Calculated properties

clean Ru(0001) surface, surface Ru atom (bonded to 9 Ru, and to Al of the adsorbate; level with the adsorbate-free surface's top heavy atom; one of 2 alike) beside reacted AlMe2(OiPr) (split into C4H10AlO (on Ru) and CH3 (on Ru)), surface coverage 0.99 nm⁻² by RPBE ΔSCF on r2SCAN+rVV10 geometries (remark: its lab check passed, but had no case like this; other products may be lower) → Ru 3d5/2 core-level binding energy (CLBE, Fermi-level reference, aligned to one measured peak) 279.56 eV, Ru 3d5/2 BE shift from the substrate signal -0.44 eV